DFT results

- rhombohedral ordered Si0.5Ge0.5 (#166): PBEsol electron effective mass m* 0.21 m_0
- MgZn2Se3 (Imm2), +3% uniaxial strain along [001]: WC electron effective mass m* 0.12 m_0
- SnSiO4 (P21), at 6 GPa: RPBE+D3 electron effective mass m* 0.40 m_0
- trigonal MgGe2HfO5 (#156): PBE (remark: doubtful) electron effective mass m* 0.72 m_0
- gamma-phosphorus(V) nitride, (001) biaxial strain, ε = -2.4%: PBEsol electron effective mass m* 0.97 m_0
- tetragonal Sc2AsPO8 (#119), +3% strain along the [100] axis, no transverse cell relaxation: optB88-vdW (remark: doubtful) electron effective mass m* 0.87 m_0
- LaLuTa2O8 (C2), +2% biaxial strain in the (001) plane: PBE (remark: doubtful) electron effective mass m* 1.71 m_0
- GaAl2P2As (Cm): PBE+D3(BJ) (remark: doubtful) electron effective mass m* 0.34 m_0
- hexagonal lead(II) selenide (#194): WC electron effective mass m* 0.21 m_0 [measured: PbSe (Fm-3m): electron mass = 0.3 m_e (density-of-states)]
- α-SnCN2H5I3 (#38): mBJ electron effective mass m* 0.25 m_0
- spinel Y2CdS4 (#227): r2SCAN+D3(BJ) electron effective mass m* 0.26 m_0
- Ga2Al2AsP3 (Fmm2), +2% uniaxial strain along [010], other dimensions held: PBE+D4 (remark: doubtful) electron effective mass m* 0.19 m_0
- orthorhombic ordered MoSe0.5Te1.5 (#44): PBE (remark: doubtful) electron effective mass m* 0.55 m_0
- orthorhombic ordered Ge0.5Si0.5O2 (#20): GLLB-SC electron effective mass m* 0.59 m_0
- monoclinic Ta3VS10 (#6): PBE electron effective mass m* 1.63 m_0
- Y2Sc2InN5 (R3m): r2SCAN electron effective mass m* 0.39 m_0
- HfTi2Si3C6 (P31m): PBE (remark: doubtful) electron effective mass m* 0.34 m_0
- orthorhombic lead zirconium oxide (#38): LAK electron effective mass m* 0.37 m_0
- cubic Ag2LiScCl6 (#225): r2SCAN electron effective mass m* 0.39 m_0
- rock-salt sodium bromide, (001) biaxial strain, ε = -2.4%: LAK electron effective mass m* 0.33 m_0
- rhombohedral ScGa2AlO6 (#146): PBEsol electron effective mass m* 0.37 m_0
- 21R-carborundum, (0001) biaxial strain, ε = +1.6%: PBE electron effective mass m* 0.43 m_0 [measured: unstrained SiC (6H, P63mc): electron mass = 0.61 m_e]
- MgGa2Se4 (I-42m): PBE electron effective mass m* 0.14 m_0
- monoclinic ordered Sn1.5Ge0.5SiN4 (#6), (001) in-plane biaxial strain of +2.4%, no out-of-plane cell relaxation: PBEsol electron effective mass m* 0.22 m_0